Simulation summary

Task: estimate the ωB97M-V with measured sublimation enthalpies result for the reaction Mo(CH2CHCH2)4(g) + (CH3)2NNH2(g) → Mo(s) + 11/3 CH3CHCH2(g) + CH3NCH2(g) + HCN(g) (remark: this method missed its lab check).
Answer: reaction enthalpy at 298 K -1.65 eV

Q: What does ωB97M(2) with measured sublimation enthalpies give for the reaction Ru(acac)3(g) + 9/2 H2(g) → Ru(s) + 3 CH3CCH(g) + 3 C2H2(g) + 6 H2O(g) (acac: acetylacetonate) (remark: the same calculation in ωB97M-V missed its lab check)?
A: The reaction enthalpy at 298 K is 9.41 eV.

Task: estimate the ωB97M-V with measured sublimation enthalpies result for the reaction Ir(EtCp)(CO)2(g) + 1/2 O3(g) → Ir(s) + cyclo[C(CHCH3)CHCHCHCH](g) + 2 CO(g) + 1/2 O2(g) + 1/2 H2O(g) (remark: this method missed its lab check).
Answer: reaction enthalpy at 298 K -0.28 eV

Task: estimate the ωB97M(2) with measured sublimation enthalpies result for the reaction Rh(EtCp)(CO)2(g) → Rh(s) + cyclo[C(CHCH3)CHCHCHCH](g) + 2 CO(g) + 1/2 H2(g) (remark: the same calculation in ωB97M-V missed its lab check).
Answer: reaction enthalpy at 298 K 2.21 eV